Computed values

According to r2SCAN+SOC, Cu$_2$PdPt (110) [Fm$\bar{3}$m] (film 10.5 angstroms in thickness) has a surface energy of 1.71 J/m².
According to EAM (force field), W$_3$Ta$_4$Ti$_4$ (110) [C2/m] (film 8.9 angstroms in thickness) has a surface energy of 2.05 J/m².
At the r2SCAN+D3(BJ) level, the (100) surface of IrAl3 [P42/mnm] (6.5 Å film) shows a surface energy of 2.23 J/m².
At the GGA-PBEsol level, the (010) surface of In2Al2PSb3 [Cm] (6.6 Å film) shows a surface energy of 0.59 J/m².
According to HSE06 hybrid DFT, CuNiLaCa (110) [Amm2] (film 5.7 angstroms in thickness) (remark: doubtful: it includes the strain energy of another functional's geometry) has a surface energy of 0.61 J/m².
According to PET-OMat-S (machine-learned potential), Ir$_4$CaSi$_2$ (001) [P4$_2$/mnm] (film 3.8 angstroms in thickness) has a surface energy of 1.84 J/m².
At the r2SCAN meta-GGA level, the (11-20) surface of InAl3PAs3 [R3m] (6.1 Å film) shows a surface energy of 0.86 J/m².
At the PET-OMAD-S (machine-learned potential) level, SnRh (10$\bar{1}$0) [P6$_3$/mmc] (film 10.1 angstroms in thickness) shows a surface energy of 1.21 J/m².